YAl3N4 [Cm], Bi dopant on an Y site, ordered phase of the alloy by r2SCAN with HSE06 band edges (remark: spin-orbit coupling matters here, and is left out; the host's gap may be too narrow) -> trap level E_t − E_v (+2/+1) 1.61 eV, trap depth E_c − E_t (+2/+1) 2.10 eV, trap level E_t − E_v (+1/0) 2.30 eV, trap depth E_c − E_t (+1/0) 1.41 eV
wurtzite GaN [P63mc], P on N's site next to interstitial H, net spin 1 μB at charge 0 and 0 μB at charge -1, in a metastable form at charge 0 by HSE06 (remark: one charge is never the lowest (negative U)) -> trap level E_t − E_v (0/−1) 1.74 eV, trap depth E_c − E_t (0/−1) 1.47 eV
substitutional CH on the S site in freestanding single-layer 1T-PtS2 by r2SCAN+rVV10+SOC (remark: such values missed their lab check) -> trap level E_t − E_v (+1/0) -0.14 eV, trap depth E_c − E_t (+1/0) 2.16 eV, (+1/0) charge transition level relative to the vacuum level -6.74 eV, trap level E_t − E_v (0/−1) 0.86 eV, trap depth E_c − E_t (0/−1) 1.15 eV, (0/-1) charge transition level relative to the vacuum level -5.74 eV
diamond (C), Sn-Al pair (Sn_C–Al_C), lowest formation energy configuration for each q by DD-r2SCAN (remark: the pair may not be bound) -> trap level E_t − E_v (0/−1) 3.78 eV, dε(0/-1)/dP, referenced to the VBM 6 meV/GPa, pressure dependence of the (0/-1) level depth below E_C, d(E_C − E_T)/dP 0 meV/GPa
ferroelectric orthorhombic HfO2, Al dopant on a Hf site, μ_tot(q = 0) = 1 μB, μ_tot(q = -1) = 0 μB by r2SCAN (remark: the same atoms are lower as another defect; this method missed its lab check) -> trap level E_t − E_v (0/−1) 0.36 eV, trap depth E_c − E_t (0/−1) 4.58 eV
zinc-blende SiGe [F-43m], Cu on Si's site, an ordered alloy, net spin 1 μB at charge 0 and 0 μB at charge -1 by HISS (remark: the spin is unsure; this method missed its lab check) -> trap level E_t − E_v (0/−1) 0.42 eV, trap depth E_c − E_t (0/−1) 0.93 eV
interstitial Be solute atom in organically modified silicate glass (SiCOH) with two methyl groups to every three Si, most stable site in each amorphous cell, cell-averaged by DD-PBE0 on r2SCAN geometries (remark: not checked against measurements; the glass is a bond-switching model) -> trap level E_t − E_v (+2/0) 5.18 eV
ordered In0.25Al0.75As [P-43m], Cl at an interstitial site, ordered phase of the alloy by G0W0@r2SCAN + r2SCAN relaxation energies (remark: a lower state may be missing; not converged with the cell's size; not checked against measurements) -> trap level E_t − E_v (+1/−1) 1.01 eV
Ni interstitial in hydrogenated amorphous silicon carbonitride (a-SiCN:H, 39 at.% H), most stable site in each amorphous cell, cell-averaged by PBEsol on r2SCAN geometries (remark: not checked against measurements; the glass is a bond-switching model) -> trap level E_t − E_v (+1/0) 0.69 eV
cubic BAs [F-43m], Au on B's site by HSE06 (remark: spin-orbit coupling matters here, and is left out; less sure for a partly filled d or f shell; a charge may not be stable) -> trap level E_t − E_v (−1/−2) 1.54 eV, trap depth E_c − E_t (−1/−2) 0.29 eV
BiSbTe3 [P2/m], Zn dopant on a Bi site, ordered phase of the alloy by r2SCAN+rVV10 with HSE06 band edges + a hydrogenic model with r2SCAN's band mass (remark: an unsure finite-size correction; spin-orbit coupling matters here, and is left out; this method missed its lab check) -> trap level E_t − E_v (0/−1) 0.00 eV, trap depth E_c − E_t (0/−1) 0.60 eV
cubic Y2O3 [Ia-3], vanadium dopant on an Y site, lowest formation energy configuration for each q by r2SCAN (remark: not checked against measurements) -> trap level E_t − E_v (0/−1) 3.45 eV, dε(0/-1)/dP, referenced to the VBM 43 meV/GPa, pressure dependence of the (0/-1) level depth below E_C, d(E_C − E_T)/dP -16 meV/GPa
oxygen interstitial defect in a-Ga-Zn-O, Ga/Zn = 1/2, peroxide site (stable at charge 0), O(1) coordinated by Zn 1.96 Å, Ga 1.98 Å, O(2) by Ga 1.89 Å, Zn 2.08 Å by HSE06 (remark: a learned potential made the glass; not checked against measurements, and a related check on crystals missed; one site in one model) -> trap level E_t − E_v (0/−2) 1.11 eV
HfZrO4 [Pc], vacancy of O next to interstitial H, on the O site with 1 Hf + 2 Zr neighbours at a mean 2.11 Å, net spin 0 μB at charge +1 and 1 μB at charge 0 by HISS (remark: one charge is never the lowest (negative U); this method missed its lab check) -> trap level E_t − E_v (+1/0) 5.64 eV, trap depth E_c − E_t (+1/0) 0.85 eV
α-quartz SiO2 [P3221], H-Mg pair (H_i–Mg_Si), lowest formation energy configuration for each q by DD-r2SCAN (remark: not checked against measurements) -> trap level E_t − E_v (0/−1) 3.67 eV, dε(0/-1)/dP, referenced to the VBM -32 meV/GPa, pressure dependence of the (0/-1) level depth below E_C, d(E_C − E_T)/dP 161 meV/GPa
ordered Mg0.5Zn0.5O [Pmc21], Re dopant on a Zn site, ordered phase of the alloy by HSE06 (remark: spin-orbit coupling matters here, and is left out; less sure for a partly filled d or f shell; a charge may not be stable; the host's gap may be too narrow) -> trap level E_t − E_v (+4/+3) 0.07 eV, trap depth E_c − E_t (+4/+3) 3.80 eV, trap level E_t − E_v (+2/+1) 3.24 eV, trap depth E_c − E_t (+2/+1) 0.63 eV, trap level E_t − E_v (+1/0) 3.34 eV, trap depth E_c − E_t (+1/0) 0.52 eV
4H-SiC, vacancy-Al pair (V_C–Al_Si), lowest formation energy configuration for each q by HSE06 (remark: the spin is unsure; not checked against measurements) -> trap level E_t − E_v (0/−1) 2.43 eV, dε(0/-1)/dP, referenced to the VBM -4 meV/GPa, pressure dependence of the (0/-1) level depth below E_C, d(E_C − E_T)/dP 6 meV/GPa
A-type La2O3, vacancy-Hf pair (V_O–Hf_La), lowest formation energy configuration for each q by HSE06 (remark: its two charges lie on unlike sites or axes; not checked against measurements) -> trap level E_t − E_v (+2/+1) 4.23 eV, dε(+2/+1)/dP, referenced to the VBM 29 meV/GPa, pressure dependence of the (+2/+1) level depth below E_C, d(E_C − E_T)/dP -24 meV/GPa
wurtzite CdSe, Bi dopant on a Cd site by HSE06 + a hydrogenic model with r2SCAN's band mass (remark: spin-orbit coupling matters here, and is left out) -> trap level E_t − E_v (+1/0) 1.57 eV, trap depth E_c − E_t (+1/0) 0.02 eV
ferroelectric LiTaO3 [R3c], interstitial Pt by DD-RSH-CAM (remark: a lower state may be missing; spin-orbit coupling matters here, and is left out; less sure for a partly filled d or f shell; the guest may have taken a host atom's site; this method missed its lab check) -> trap level E_t − E_v (+4/+2) 3.89 eV, trap depth E_c − E_t (+4/+2) 2.65 eV, trap level E_t − E_v (+2/0) 4.20 eV, trap depth E_c − E_t (+2/0) 2.34 eV
ordered Mg0.25Zn0.75Se [P-43m], H dopant on a Se site, ordered phase of the alloy by r2SCAN with HSE06 band edges (remark: the host's gap may be too narrow; this method missed its lab check) -> trap level E_t − E_v (+1/−1) 2.15 eV, trap depth E_c − E_t (+1/−1) 0.48 eV
zinc blende AlP [F-43m], Ag at an interstitial site by r2SCAN with HSE06 band edges + a hydrogenic model with r2SCAN's band mass (remark: a lower state may be missing; less sure for a partly filled d or f shell) -> trap level E_t − E_v (+1/0) 2.23 eV, trap depth E_c − E_t (+1/0) 0.05 eV
beta-Ga2O3 [C2/m], Rh on Ga's site, on the Ga site with 6 O neighbours at a mean 2.00 Å, net spin 1 μB at charge +1 and 0 μB at charge 0 by DD-r2SCAN -> trap level E_t − E_v (+1/0) 2.08 eV, trap depth E_c − E_t (+1/0) 3.46 eV
alpha-Al2O3, vacancy-F pair (V_O–F_O), overall spin moment 0 μB when the defect charge is +3, 1 μB when it is +2, metastable arrangement when it is +3 by HISS (remark: the pair isn't bound at some charges; this method missed its lab check) -> trap level E_t − E_v (+3/+2) 3.76 eV, trap depth E_c − E_t (+3/+2) 5.69 eV